## grain-boundary V in fcc Cu, S11 (113)[11̄0] symmetric tilt boundary, substituting on the most compressed Cu site, one solute atom per 0.85 nm²
r2SCAN results
remark: this method missed its lab check
segregation energy from substitutional solution in bulk copper (negative when the solute is bound): 0.02 eV